Simulation summary

trigonal Al2O3 in P-3m1, #164 by MACE-MPA-0 (machine-learned potential) → lowest optical-branch frequency at the BZ center (negative for an imaginary mode) 106.0 cm^-1
hexagonal SbB2N3 in P-6m2, #187 by PET-MAD-S 1.6 (machine-learned potential) (remark: doubtful: it includes the strain energy of another functional's geometry) → E_form 1.39 eV per atom
cubic TiSrO3, +2% [001] uniaxial strain by vdW-DF → lowest optical-branch frequency at the BZ center (negative for an imaginary mode) -233.8 cm^-1
monoclinic AlBiGa2O6 in Cm, #8 by GGA-PBEsol → E_form -1.91 eV per atom
monoclinic AlB3N3P in Cm, #8 by GFN1-xTB (tight binding) → effective mass of electrons 1.07 m_e
tetragonal Pd2LaGe2 in I4/mmm, #139 by r²SCAN → a-axis lattice constant 4.384 Å, c 10.13 Å, D_calc 8.479 g/cm³, average nearest-neighbour interatomic distance 2.688 Å, minimum distance from La to its nearest neighbors 3.344 Å, d_max from La to its first coordination shell 3.349 Å [measured: a = 4.338, c = 10.063 Å (CeAl2Ga2 type)]
monoclinic MoNb2TiN4 in P2/m, #10 by GGA-PBEsol → calculated E_g 0.00 eV
rhombohedral Zn5CdMg2Se8 in R3m, #160, (0001) plane strained biaxially by -2% by GGA-PBE → effective mass of electrons 0.11 m_e
rhombohedral AlInTe2 in R-3m, #166 by GGA-PBE → lowest optical-branch frequency at the BZ center (negative for an imaginary mode) 49.68 cm^-1
Pb3SnSeTe3 in P4/mmm, -1% uniaxial strain along [110] by GFN1-xTB (tight binding) → cell volume per atom 27.6 Å³/atom
orthorhombic WPO5 in Pnma, #62, (001) plane strained biaxially by +0.5% by GGA-PBE → calculated E_g 0.00 eV
cubic InS in F-43m, #216 by r²SCAN+rVV10 (remark: doubtful: it includes the strain energy of another functional's geometry) → ΔE relative to P63/mmc 396.5 meV per atom
LiCuHf4S8 in F-43m by HSEsol → calculated E_g 0.00 eV
Sr2CaHf2O7 in I4mm by GGA-PBE → m_h* (harmonic average over directions) 1.388 m_e
orthorhombic MoSeTe in Imm2, #44, Imm2 ordering, 55% unlike pairs by rev-vdW-DF2 → cell volume per atom 23.2 Å³/atom
orthorhombic ZnNa2SiO4 in C2221, #20 by r²SCAN → calculated direct gap E_g,dir 4.036 eV